Calculated properties

With hybrid DFT (HSE06), we obtain for the Σ9 (114)[1-10] symmetric tilt grain boundary in diamond-cubic C (remark: not checked against measurements; a lower structure may exist) a work of separation of 8.26 J/m².